tetragonal WSi2 by r²SCAN → surface energy γ of the lowest-energy face in its most stable termination 2.45 J/m2
Pb2ZrTiO6 (P4mm) by r2SCAN+rVV10 → G-modulus 53 GPa, E 139 GPa; vs measured: PbZr0.5Ti0.5O3 (alloy): shear modulus = 30 GPa (ceramic, sample possibly porous)
Cr3Al2B2 (Cmmm), no spin by r²SCAN → E_form -0.2 eV atom⁻¹
Sc2ZnN (P63/mmc) by r²SCAN (remark: with most of the surface rearranged) → Wulff-averaged surface energy 1.22 J/m2, percentage area of the main crystallographic form in the equilibrium habit 59 %, flatness of the minimum-surface-energy crystal shape 1, elongation of the equilibrium crystal habit 1.45, degree of sphericity of the equilibrium crystal habit 0.92, nanoparticle formation energy (size 5 nm) -0.973 eV atom⁻¹
LaPd5P2 (Immm) by r²SCAN → E_form -0.8 eV atom⁻¹
Li2C2 (Immm) by HSE06 → computed minimum vertical gap between the valence and conduction bands 4.76 eV, ρ 1.36 g/cm^3, energy above the convex hull of competing phases 24 meV atom⁻¹; vs measured: density = 1.3 g/cm³ (orthorhombic)
Y15C19 (P4/mnc) by r²SCAN → bulk modulus B 118 GPa
Ca3PdGe3 (Cmcm) by r2SCAN+rVV10 → ρ 4.75 g/cm^3, energy above the convex hull of competing phases 41 meV atom⁻¹, atomisation energy per atom 4.08 eV atom⁻¹, electronic DOS g(E_F) 0.33 per eV per atom
Sr8Pd23TaO32 (Imm2), (101) surface by r²SCAN → surface energy per unit area 1.4 J/m2
BaSr4Au2O8 (I4/mmm) by HSE06 → computed minimum vertical gap between the valence and conduction bands 3.01 eV, computed band gap including spin-orbit coupling 2.96 eV
HfSnO4 (Cmmm) by HSE06 with spin-orbit coupling where it matters → m_e* 0.37 mₑ
HfS2 (P-3m1) by r²SCAN → average volume per atom 24 Å^3/atom